Task: estimate the PET-OMAD-S (machine-learned potential) result for In4SiS3 (P2/c, #13).
Answer: volume per atom 21.5 A^3/atom

Q: What does PBEsol+DMFT give for Fe2Pd3Ni3 (Pm, #6) (-0.75% equibiaxial strain in (001))?
A: The calculated bandgap is 0.00 eV.

Task: estimate the r²SCAN result for Ca3ZnO4 (Amm2, #38).
Answer: volume per atom 16.7 A^3/atom

Task: estimate the r²SCAN result for Ta5Mn4Ni (P4/mmm, #123) (P = 8 GPa).
Answer: lattice constant a 3.022 Å, lattice constant c 15.07 Å, density 14.27 g/cm³, average nearest-neighbor distance 2.609 Å, shortest center-to-vertex distance in the Ta coordination polyhedron 2.598 Å and largest Ta–ligand distance in the first coordination shell 2.627 Å

Q: What does r²SCAN give for ordered Cd0.875Hg0.125S0.875Se0.125 (R3m, #160) (+1% [0001] uniaxial strain)?
A: The lattice constant a is 4.173 Å, the lattice constant c is 82.92 Å, the density is 5.144 g/cm³, the average nearest-neighbor distance is 2.561 Å, the shortest center-to-vertex distance in the Se coordination polyhedron is 2.646 Å and the largest Se–ligand distance in the first coordination shell is 2.662 Å.

Q: What does GGA-PBEsol give for Cs2LiVI6 (P-3m1, #164)?
A: The net magnetization is 0.20 μB per atom.

Task: estimate the PET-OMat-S (machine-learned potential) result for Y2CoFeCSi2 (Cm).
Answer: lowest zone-center optical phonon frequency (negative if imaginary) 149.0 1/cm

Q: What does r²SCAN give for Si3As4 (P-43m, #215) (-4.5% [111] uniaxial strain)?
A: The volume per atom is 21.0 A^3/atom.

Q: What does PBEsol+D3(BJ) give for HgAl2Po4 (I-4) (+1% biaxial strain in the (001) plane)?
A: The calculated bandgap is 0.38 eV.

Task: estimate the HSE result for K3Ba6Bi2SbO3 (C2/m, #12).
Answer: ΔE_f -1.57 eV/atom

Task: estimate the SevenNet-0 (machine-learned potential) result for La4PS7 (P-4m2, #115).
Answer: volume per atom 22.5 A^3/atom

Task: estimate the GGA-PBEsol result for ordered Ge0.5Sn0.5Pb3C3 (R3m, #160).
Answer: volume per atom 19.6 A^3/atom

Q: What does r²SCAN+rVV10 give for W2Mo2CrN5 (P3m1, #156) (P = 15 GPa)?
A: The near-Fermi-level density of states (DOS, window half-width ≈ 0.4 eV) is 0.607 states/eV per atom.

Task: estimate the GGA-PBEsol result for SrCd3Ga2 (P6/mmm, #191) (remark: without LO-TO splitting).
Answer: ω_max(Γ) 184 1/cm

Task: estimate the r²SCAN+D3(BJ) result for HfZr2SSe5 (P3m1, #156).
Answer: ΔE_f -1.62 eV/atom

Task: estimate the r²SCAN result for In6N5As (P31m, #157) (-0.8% [11-20] uniaxial strain).
Answer: volume per atom 17.2 A^3/atom